Computed values

* LaLuO₃ (P3m1, #156): PBEsol K0 137 GPa
* cubic diamond (C), -2% biaxial strain parallel to (001): GFN1-xTB (tight binding) (remark: without LO-TO splitting) highest Γ-point phonon frequency 1361 cm-1; vs observed: unstrained C (diamond, Fd-3m): highest zone-centre phonon 1332 cm⁻¹ (single crystal, T2g, Raman)